Mo2GaC MAX phase (space group P63/mmc)
functional: HSE06 hybrid DFT
near-Fermi-level density of states (DOS, window half-width ≈ 0.2 eV): 0.444 states/eV per atom